Simulation summary

With r2SCAN+rVV10, we obtain for a V_O–S pair near the amorphous SiO2/1L MoS2 heterointerface (distance from interface 1 into the amorphous SiO2: 1.8 Å) (remark: one site in one model; shallow levels aren't counted) a thermodynamically stable charge state over the entire 1L-MoS2 band gap of 0.00 e.